r2SCAN gives LuNi5Sn [Pnma] a calculated band gap with SOC of 0.00 eV.

r2SCAN predicts that CaPtAu2 [P4/mmm, no. 123] has a calculated band gap with SOC of 0.00 eV.

HSE06 gives K2Tl2Te2S [C2/m, no. 12] a calculated band gap with SOC of 0.00 eV.

r2SCAN predicts that Zr2TaIn [P4/mmm, no. 123] has a calculated band gap with SOC of 0.00 eV.

r2SCAN predicts that RhIr3Si4 [Pm, no. 6] has a calculated band gap with SOC of 0.00 eV.

r2SCAN predicts that PtAu2 [I4/mmm, no. 139] has a calculated band gap with SOC of 0.00 eV.

r2SCAN predicts that PtCu4Si [C2/m, no. 12] has a calculated band gap with SOC of 0.00 eV.

r2SCAN gives Co4IrS8 [C2/m] a calculated band gap with SOC of 0.00 eV.

HSE06 gives Pd2BiAs [P2_1/c, no. 14] a calculated band gap with SOC of 0.00 eV.

r2SCAN gives Pd2Pt4Sn [P1] a calculated band gap with SOC of 0.00 eV.

r2SCAN gives Hf3CuZn12 [P4/mmm] a calculated band gap with SOC of 0.00 eV.

r2SCAN predicts that La2Pd4AuSn3 [P-4m2, no. 115] has a calculated band gap with SOC of 0.00 eV.

HSE06 gives Sr12Bi4PN3 [Im-3m, no. 229] a calculated band gap with SOC of 0.46 eV.

r2SCAN predicts that Y3MnAu5 [R-3, no. 148] has a calculated band gap with SOC of 0.00 eV.

r2SCAN gives ordered SrPd2Sb1.5P0.5 [P-4m2, no. 115] a calculated band gap with SOC of 0.00 eV.

HSE06 predicts that Ti3TaN2 [Cmcm] has a calculated band gap with SOC of 0.00 eV.

r2SCAN gives Sr2Pd4Bi3As [P-4m2, no. 115] a calculated band gap with SOC of 0.00 eV.

r2SCAN predicts that Ti2Au2In [P4/mbm, no. 127] has a calculated band gap with SOC of 0.00 eV.

r2SCAN predicts that Hf3CoRhCuAl3 [P-6, no. 174] has a calculated band gap with SOC of 0.00 eV.

r2SCAN predicts that HfNb3Mn4 [P4/mmm, no. 123] has a calculated band gap with SOC of 0.00 eV.

HSE06 gives ordered AuIn0.5Ga0.5Se2 [I-4, no. 82] a calculated band gap with SOC of 0.00 eV.

r2SCAN predicts that La3MgIr2 [Ibam, no. 72] has a calculated band gap with SOC of 0.00 eV.

HSE06 predicts that Ba5Au2N2 [C2/m, no. 12] has a calculated band gap with SOC of 0.00 eV.

HSE06 gives Ni2PtSi [I4/mcm, no. 140] a calculated band gap with SOC of 0.00 eV.

r2SCAN predicts that VNi6Ir2 [C2/m, no. 12] has a calculated band gap with SOC of 0.00 eV.

HSE06 gives RbTl2TaTe4 [I222, no. 23] a calculated band gap with SOC of 0.00 eV.

HSE06 predicts that ordered Sn0.5Ge0.5P [Ima2, no. 46] has a calculated band gap with SOC of 0.00 eV.

r2SCAN+U predicts that BiMnSnO6 [Pc, no. 7] has a calculated band gap with SOC of 0.07 eV.

r2SCAN predicts that La6Ir3Cu [P21/m] has a calculated band gap with SOC of 0.00 eV.

r2SCAN predicts that LaPtGeO [P4/nmm, no. 129] has a calculated band gap with SOC of 0.00 eV.

r2SCAN predicts that La2ScPt4Sn3 [P-4m2] has a calculated band gap with SOC of 0.00 eV.

r2SCAN+rVV10 predicts that CsCuAmSe3 [Cmcm, no. 63] has a calculated band gap with SOC of 0.00 eV.